GaSb (space group R-3m) by HSE12s → theoretical VBM–CBM gap 0.50 eV [measured: GaSb (F-43m): band gap = 0.68 eV (300 K)]